Computed values

## CdZnS2 (Ima2), -4.5% biaxial strain in the (100) plane
r2SCAN+rVV10 results
effective mass of electrons: 0.17 m0

## Ta3NbO10 (Pmm2), +2% biaxial strain in the (100) plane
PBEsol results
effective mass of electrons: 0.55 m0